DFT results

cubic MgO (No. 225), Ga–Ga complex (Ga$_{\mathrm{Mg}}$–Ga$_{\mathrm{Mg}}$), charge -1, spin 1/2, about C2h symmetry, nucleus: O with 5 Mg at 2.01 to 2.11 Å, 2.44 Å from the atom with the most spin, mean of 2 alike by DFT-HSE06 (remark: this charge is never the stable one) -> site-projected net spin of p character (PAW sphere) 0.034 electrons
wurtzite AlN (P63mc), Hf on Al's site next to O on N's site, charge +1, spin 1/2, about C1 symmetry, nucleus: N with 3 Al at 1.87 to 1.90 Å and 1 Hf at 2.10 Å, 2.1 Å from the atom with the most spin by DFT-HSE06 -> site-projected net spin of p character (PAW sphere) 0.019 electrons
ferroelectric orthorhombic HfO$_{2}$, Al–N complex (Al$_{\mathrm{Hf}}$–N$_{\mathrm{O}}$), charge -1, spin 1/2, on the O site with 3 Hf at a mean 2.10 Å, about C1 symmetry, nucleus: O with 4 Hf at 2.12 to 2.27 Å, 2.91 Å from the atom with the most spin by DFT-HSE06 (remark: the electron may be partly the host's own) -> site-projected net spin of p character (PAW sphere) 0.014 electrons
α-quartz SiO$_{2}$ (No. 154), C–Cu complex (C$_{\mathrm{O}}$–Cu$_{\mathrm{i}}$), charge +2, spin 1/2, about C1 symmetry, nucleus: O with 2 Si at 1.58 to 1.64 Å, 2.81 Å from the atom with the most spin by DFT-HSE06 (remark: may be spin-contaminated) -> site-projected net spin of p character (PAW sphere) 0.032 electrons
rutile (TiO$_{2}$), Ru replacing Ti, charge +1, spin 3/2, about D2h symmetry, nucleus: O with 1 Ru at 1.93 Å and 2 Ti at 2.00 to 2.02 Å, 1.93 Å from the atom with the most spin, mean of 4 alike by DFT-HSE06 -> site-projected net spin of p character (PAW sphere) 0.118 electrons
wurtzite GaN (P63mc), In on Ga's site next to a vacancy of N, charge 0, spin 1/2, about Cs symmetry, nucleus: N with 4 Ga at 1.94 to 1.96 Å, 1.95 Å from the atom with the most spin, mean of 2 alike by DFT-HSE06 -> site-projected net spin of p character (PAW sphere) 0.013 electrons
alpha-Al$_{2}$O$_{3}$ (No. 167), C–Ge complex (C$_{\mathrm{Al}}$–Ge$_{\mathrm{Al}}$), charge -1, spin 1/2, about C3 symmetry, nucleus: O with 3 Al at 1.84 to 1.93 Å and 1 Ge at 1.89 Å, 1.89 Å from the atom with the most spin, mean of 3 alike by DFT-HSE06 (remark: this charge is never the stable one) -> site-projected net spin of p character (PAW sphere) 0.079 electrons
m-ZrO$_{2}$, Au replacing Zr, charge 0, spin 1/2, about C1 symmetry, nucleus: O with 1 Au at 1.98 Å and 2 Zr at 2.11 to 2.16 Å, 2.78 Å from the atom with the most spin by DFT-HSE06 (remark: this charge is never the stable one) -> site-projected net spin of p character (PAW sphere) 0.016 electrons